First-principles data

Compound & Symmetry & Theory & Result \\
\hline
LaNiAs2 & Cmcm, orthorhombic & r2SCAN meta-GGA & mean La Bader volume 21.5 Å3; mean Ni Bader volume 13.2 Å3; mean As Bader volume 22.1 Å3 \\
tundrite-(Ce) (Na2Ce2TiSiO6(CO3)2) & - & r2SCAN+U & mean Na Bader volume 8.5 Å3; mean Ce Bader volume 17.1 Å3; mean Ti Bader volume 6.8 Å3; mean Si Bader volume 2.8 Å3; mean C Bader volume 3.0 Å3; mean O Bader volume 14.6 Å3 \\
ZnV2O(PO4)2 & Pnma, orthorhombic & r2SCAN+U & mean Zn Bader volume 10.5 Å3; mean V Bader volume 8.1 Å3; mean P Bader volume 2.8 Å3; mean O Bader volume 14.1 Å3 \\
YAu2(SO4)4 & C2/m & r2SCAN meta-GGA & mean Y Bader volume 12.7 Å3; mean Au Bader volume 20.0 Å3; mean S Bader volume 3.5 Å3; mean O Bader volume 14.5 Å3 \\
RhGe2 & I4/mcm & r2SCAN meta-GGA & mean Rh Bader volume 16.3 Å3; mean Ge Bader volume 15.4 Å3 \\
VPd2Pt9 & P4/mmm & r2SCAN meta-GGA & mean V Bader volume 8.9 Å3; mean Pd Bader volume 13.6 Å3; mean Pt Bader volume 16.0 Å3 \\
Mg3Rh3Ge & R-3m, rhombohedral & r2SCAN meta-GGA & mean Mg Bader volume 5.7 Å3; mean Rh Bader volume 25.4 Å3; mean Ge Bader volume 18.4 Å3 \\
CaSnB2S6 & R-3, rhombohedral & r2SCAN meta-GGA & mean Ca Bader volume 13.9 Å3; mean Sn Bader volume 15.1 Å3; mean B Bader volume 4.3 Å3; mean S Bader volume 29.0 Å3 \\
Sr3LaMn4O12 & P-42m, tetragonal & r2SCAN+U & mean Sr Bader volume 14.9 Å3; mean La Bader volume 16.8 Å3; mean Mn Bader volume 6.7 Å3; mean O Bader volume 11.5 Å3 \\
CaAcMg2 & Fm-3m, cubic & r2SCAN meta-GGA & mean Ca Bader volume 18.0 Å3; mean Ac Bader volume 40.7 Å3; mean Mg Bader volume 37.9 Å3 \\
Ni3Ir2B2 & C2/m & r2SCAN meta-GGA & mean Ni Bader volume 9.3 Å3; mean Ir Bader volume 15.2 Å3; mean B Bader volume 6.5 Å3 \\
Sr2Zn5Al & Cmcm, orthorhombic & r2SCAN meta-GGA & mean Sr Bader volume 19.5 Å3; mean Zn Bader volume 21.9 Å3; mean Al Bader volume 26.9 Å3 \\
KFe3Cl12 & R3c, rhombohedral & r2SCAN+U+rVV10 & mean K Bader volume 19.7 Å3; mean Fe Bader volume 11.0 Å3; mean Cl Bader volume 33.2 Å3 \\
RbTl2CaCl5 & Immm, orthorhombic & r2SCAN+rVV10 & mean Rb Bader volume 31.6 Å3; mean Tl Bader volume 33.0 Å3; mean Ca Bader volume 12.3 Å3; mean Cl Bader volume 34.1 Å3 \\
Cu2NiV3(PO4)6 & P1, triclinic & r2SCAN+U & mean Cu Bader volume 10.5 Å3; mean Ni Bader volume 8.4 Å3; mean V Bader volume 6.8 Å3; mean P Bader volume 2.8 Å3; mean O Bader volume 14.7 Å3 \\
MgRhCuAu & Pmmm, orthorhombic & r2SCAN meta-GGA & mean Mg Bader volume 5.1 Å3; mean Rh Bader volume 19.4 Å3; mean Cu Bader volume 12.7 Å3; mean Au Bader volume 21.2 Å3 \\